First-principles data

DD-PBE0 on HSE06 geometries run on monoclinic ZrO2 (space group #14), chlorine-fluorine pair (Cl_O–F_i), charge +1, spin 1/2, on the O site with 3 Zr at a mean 2.09 Å, about C1 symmetry, nucleus: Zr with 7 O at 2.04 to 2.36 Å and 1 Cl at 2.92 Å, 2.18 Å from the atom with the most spin (remark: this charge is never the stable one; the isotropic part is numerically unsure by about 3 MHz; the isotropic part lacks core polarization) finished: isotropic hyperfine parameter a for zirconium-91 = 7.33 MHz
PBEsol on HSE06 geometries run on ordered Hf0.5Zr0.5O2 (space group #7), silicon-oxygen pair (Si_Hf–O_i), polar orthorhombic phase, Hf and Zr in alternate (001) planes, charge -1, spin 1/2, about C1 symmetry, nucleus: Zr with 8 O at 2.10 to 2.39 Å, 2.14 Å from the atom with the most spin (remark: this charge is never the stable one; the isotropic part is numerically unsure by about 3 MHz; the isotropic part lacks core polarization) finished: isotropic hyperfine parameter a for zirconium-91 = 10.3 MHz
DD-PBE0 on HSE06 geometries run on ZrSiO4 (space group #141), nitrogen-phosphorus pair (NO–PSi), charge +1, spin 1/2, about Cs symmetry, nucleus: Zr with 7 O at 2.12 to 2.42 Å and 1 N at 2.33 Å, 2.33 Å from the atom with the most spin (remark: the isotropic part is numerically unsure by about 3 MHz; the isotropic part lacks core polarization) finished: isotropic hyperfine parameter a for zirconium-91 = 8.24 MHz